Rh2BaP2 (P4/mmm, #123) | a learned potential, which relaxed it where DFT didn't | MLIP-relaxed volume 19.03 Å³/atom | formation energy (MLIP relaxation, no DFT) -0.858 eV atom⁻¹ | energy relative to competing phases after MLIP-only relaxation 157 meV/atom